## In3Zr4C6 (P63/mmc, no. 194)
DFT (r2SCAN) results
calculated energy gap: 0.00 eV

## scheelite-type calcium tungstate(101)
DFT (r2SCAN) results
specific surface energy: 0.70 J/m2